{"formula": "amorphous TiO2 surface bearing 4.1 OH groups per nm²", "case": "reaction O-H* + MoO2Cl2 → O-MoO2Cl* + HCl at a full inhibitor layer of butylphosphonic acid (bound by BuPO3H2 + OH* → PC4H10O3* + H2O; 3.4 per nm²), less one molecule per cell,, simulation cell cross-section 1.46 nm²", "xc": "HSE06-D3(BJ)//r2SCAN+rVV10", "remark": "not checked against measurements; a lower path may exist; an unconfirmed saddle; one patch of a glass that a learned potential made; the reference layer relaxed to a lower form", "transition-state energy relative to the separated reactants [eV]": 0.37, "activation barrier from the adsorbed state [eV]": 1.31, "increase in TS energy caused by the inhibitor, relative to the uninhibited surface, each at its best site [eV]": 1.44}
{"formula": "amorphous Si3N4 surface with 4.3 NH2 nm⁻² and 4.3 NH nm⁻²", "case": "reaction Mo(CO)6 → MoC6O6(NH2)* (in which the surface's Si-N bond parts, with what it took from the surface in brackets) at a full inhibitor layer of CF3COOH (bound by CF3COOH + NH2* → C2O2F3* + NH3; 3.4 per nm²), simulation cell cross-section 1.16 nm²", "xc": "HSE06-D3(BJ)//r2SCAN+rVV10", "remark": "not checked against measurements; its edge-sharing tetrahedra may be unusually reactive; one patch of a glass that a learned potential made; the slab has a lower form", "transition-state energy relative to the separated reactants [eV]": 1.82, "activation barrier from the adsorbed state [eV]": 2.30, "increase in TS energy caused by the inhibitor, relative to the uninhibited surface, each at its best site [eV]": 0.94, "ΔE_rxn (separated reactants → adsorbed products) [eV]": -0.02}
{"formula": "bare Mo(110)", "case": "reaction AlMe3 → AlMe2* + Me* (AlMe3 = trimethylaluminium), 1.12 nm² cell", "xc": "r2SCAN+rVV10", "remark": "this method missed its lab check on barriers; a lower path may exist", "transition-state energy relative to the separated reactants [eV]": -2.06}
{"formula": "amorphous SiO2 with 4.1 OH per nm²", "case": "reaction O-H* + Ru(EtCp)2 → O-Ru(EtCp)* + EtCpH (Ru(EtCp)2 = bis(ethylcyclopentadienyl)ruthenium) at a full inhibitor layer of butanoic acid (bound by nPrCOOH + OH* → C4H7O2* + H2O; 3.4 per nm²), 1.45 nm² cell", "xc": "optB88-vdW//r2SCAN+rVV10", "remark": "not checked against measurements; a higher saddle may lie on the way; one patch of a glass that a learned potential made; the slab has a lower form", "transition-state energy relative to the separated reactants [eV]": 2.77, "activation barrier from the adsorbed state [eV]": 3.93}
{"formula": "amorphous Al2O3 surface bearing 7.2 OH groups per nm²", "case": "reaction O-H* + Ru(tmm)(CO)3 → O-Ru(CO)3(tmm·H)* (Ru(tmm)(CO)3 = tricarbonyl(trimethylenemethane)ruthenium) at a full inhibitor layer of acetylacetone (enol) (bound by Hacac + OH* → C5H7O2* + H2O; 3.6 per nm²), less one molecule per cell,, simulation cell cross-section 1.11 nm²", "xc": "optB88-vdW//r2SCAN+rVV10", "remark": "not checked against measurements; an unconfirmed saddle; one patch of a glass that a learned potential made; the slab has a lower form", "transition-state energy relative to the separated reactants [eV]": 1.10, "activation barrier from the adsorbed state [eV]": 1.71, "increase in TS energy caused by the inhibitor, relative to the uninhibited surface, each at its best site [eV]": 0.71}
{"formula": "wurtzite CoO(0001) with 5.7 bridging OH per nm² (a model of native cobalt oxide)", "case": "reaction O-H* + Ru(tmm)(CO)3 → O-Ru(CO)3(tmm·H)* (Ru(tmm)(CO)3 = tricarbonyl(trimethylenemethane)ruthenium) at a full inhibitor layer of acetic acid (bound by AcOH + OH* → C2H3O2* + H2O; 5.7 per nm²), less one molecule per cell,, simulation cell cross-section 1.40 nm²", "xc": "r2SCAN+rVV10", "remark": "not checked against measurements; a higher saddle may lie on the way; an unconfirmed saddle", "transition-state energy relative to the separated reactants [eV]": 0.84, "activation barrier from the adsorbed state [eV]": 1.56, "increase in TS energy caused by the inhibitor, relative to the uninhibited surface, each at its best site [eV]": 0.64}
{"formula": "bare Cu(111)", "case": "reaction HfCp2Cl2 → Hf(C5H5)2Cl* + Cl* (HfCp2Cl2 = dichlorobis(cyclopentadienyl)hafnium) at a full inhibitor layer of acetic acid (bound by AcOH → C2H3O2* + ½ H2; 6.7 per nm²), less one molecule per cell,, 1.48 nm² cell", "xc": "r2SCAN+rVV10", "remark": "not checked against measurements; the inhibitors move aside, over an unknown barrier", "transition-state energy relative to the separated reactants [eV]": 0.94, "activation barrier from the adsorbed state [eV]": 1.62, "increase in TS energy caused by the inhibitor, relative to the uninhibited surface, each at its best site [eV]": 1.65}
{"formula": "amorphous HfO2 surface bearing 6.7 OH groups per nm²", "case": "reaction O-H* + HfCl4 → O-HfCl3* + HCl at a full inhibitor layer of methanesulfonic acid (bound by MeSO3H + OH* → CH3SO3* + H2O; 4.2 per nm²), less one molecule per cell,, simulation cell cross-section 1.19 nm²", "xc": "HSE06-D3(BJ)//r2SCAN+rVV10", "remark": "not checked against measurements; one patch of a glass that a learned potential made; the reference layer relaxed to a lower form", "transition-state energy relative to the separated reactants [eV]": -0.53, "activation barrier from the adsorbed state [eV]": 0.80, "increase in TS energy caused by the inhibitor, relative to the uninhibited surface, each at its best site [eV]": 1.24, "ΔE_rxn (separated reactants → separated products) [eV]": -0.63}
{"formula": "clean Ru(0001)", "case": "reaction Hf(MeCp)2Me(OMe) → C14H19HfO* + H* (by C-H scission; Hf(MeCp)2Me(OMe) = methoxo(methyl)bis(methylcyclopentadienyl)hafnium) at a full inhibitor layer of butanethiol (bound by BuSH → C4H9S* + ½ H2; 5.7 per nm²), less one molecule per cell,, simulation cell cross-section 1.57 nm²", "xc": "optB88-vdW//r2SCAN+rVV10", "remark": "not checked against measurements; an unconfirmed saddle", "transition-state energy relative to the separated reactants [eV]": 1.16, "activation barrier from the adsorbed state [eV]": 2.17, "increase in TS energy caused by the inhibitor, relative to the uninhibited surface, each at its best site [eV]": 2.74}
{"formula": "clean W(110)", "case": "reaction MoO2Cl2 → MoO2Cl* + Cl* at a full inhibitor layer of trimethoxy(propyl)silane (bound by Si(nPr)(OMe)3 → SiC5H13O2* + CH2O* + ½ H2; 2.0 per nm²), less one molecule per cell,, simulation cell cross-section 1.48 nm²", "xc": "r2SCAN+rVV10", "remark": "not checked against measurements; a higher saddle may lie on the way; from a constrained structure, not a true saddle; the reference layer relaxed to a lower form", "transition-state energy relative to the separated reactants [eV]": -4.99}
{"formula": "a-SiC:H (42 at.% H, Si40C44H60)", "case": "reaction Si-H + H2O → Si-OH + H2 of one molecule with one Si-H bond, typical-bond average, N = 3", "xc": "r2SCAN+rVV10", "remark": "barely checked against measurements; the glass is a bond-switching model; probably about 0.2 eV too low, to judge by coupled cluster on molecules", "reaction barrier measured from the free molecule and the empty glass [eV]": 2.01, "transition-state energy above the molecule's lowest state beside the bond [eV]": 2.32}
{"formula": "La2Si2O7 in the amorphous state", "case": "reaction Si-O + H2O → Si-OH + H-O of one molecule with one Si-O bond, one scissile bond (1.59 Å, chosen for a low TS), attacked Si center bound to 4 O, leaving-group O to 1 Si and 2 La at 105° and 141° to the scissile bond", "xc": "r2SCAN on r2SCAN+rVV10 geometries", "remark": "barely checked against measurements; a learned potential made the glass; other bonds change too; probably about 0.2 eV too low, to judge by coupled cluster on molecules; the search is unsure in glasses with a metal; the attacked bond doesn't fully break; a higher saddle may lie on the way", "reaction barrier measured from the free molecule and the empty glass [eV]": 0.30}
{"formula": "Si(100) (2×1) reconstructed surface with every dimer atom capped by one H", "case": "reaction Si-H* + Hf(NMe2)4 → Si-NMe2* + HfH(NMe2)3 (Hf(NMe2)4 = tetrakis(dimethylamido)hafnium) at a full inhibitor layer of butylphosphonic acid (bound by BuPO3H2 + H* → PC4H10O3* + H2; 5.1 per nm²), less one molecule per cell,, simulation cell cross-section 1.18 nm²", "xc": "rev-vdW-DF2//r2SCAN+rVV10", "remark": "not checked against measurements; a structure isn't fully relaxed; a surface atom is drawn up, over an unknown barrier; from a constrained structure, not a true saddle; other bonds change too", "transition-state energy relative to the separated reactants [eV]": 3.55, "activation barrier from the adsorbed state [eV]": 4.16}
{"formula": "bare (100) face of TiN", "case": "reaction WF6 → WF5* + F* at a full inhibitor layer of acetylacetone (enol) (bound by Hacac → C5H7O2* + ½ H2; 3.4 per nm²), simulation cell cross-section 1.78 nm²", "xc": "r2SCAN+rVV10", "remark": "not checked against measurements", "transition-state energy relative to the separated reactants [eV]": 0.69, "increase in TS energy caused by the inhibitor, relative to the uninhibited surface, each at its best site [eV]": 3.81}
{"formula": "Si44N62H26 model of a-SiN:H with 20% hydrogen content", "case": "reaction Si-N + HF → Si-F + H-N of one molecule with one Si-N bond, single typical site: bond length 1.76 Å, Si under attack with 4 N neighbors, departing N with 3 Si neighbors and angles to the bond of 120° and 122°", "xc": "r2SCAN on r2SCAN+rVV10 geometries", "remark": "barely checked against measurements; the glass is a bond-switching model; probably about 0.2 eV too low, to judge by coupled cluster on molecules; the highest of 2 saddles; the attacked bond doesn't fully break; a higher saddle may lie on the way", "reaction barrier measured from the free molecule and the empty glass [eV]": 0.75, "transition-state energy above the molecule's lowest state beside the bond [eV]": 0.97}
{"formula": "GeO2 in the amorphous state", "case": "reaction Ge-O + HF → Ge-F + H-O of one molecule with one Ge-O bond, one scissile bond of 1.76 Å selected for a low-lying transition state, with 4 O around the target Ge and 2 Ge around the leaving O, whose other bond is at 110° to it", "xc": "r2SCAN on r2SCAN+rVV10 geometries", "remark": "barely checked against measurements; a learned potential made the glass; probably about 0.2 eV too low, to judge by coupled cluster on molecules; the attacked bond doesn't fully break", "reaction barrier measured from the free molecule and the empty glass [eV]": 0.07}
{"formula": "hydroxylated monoclinic ZrO2 (-111) surface with a bridging OH density of 4.5 nm⁻²", "case": "reaction [C4H9O]* + Ru(tmm)(CO)3 → [C4H9O]Ru(tmm)(CO)2* + CO (Ru(tmm)(CO)3 = tricarbonyl(trimethylenemethane)ruthenium) at a full inhibitor layer of butanal (bound by butanal + H* → C4H9O*; 3.0 per nm²), less one molecule per cell,, simulation cell cross-section 1.33 nm²", "xc": "HSE06-D3(BJ)//r2SCAN+rVV10", "remark": "not checked against measurements; an unconfirmed saddle", "transition-state energy relative to the separated reactants [eV]": 1.04, "activation barrier from the adsorbed state [eV]": 2.08}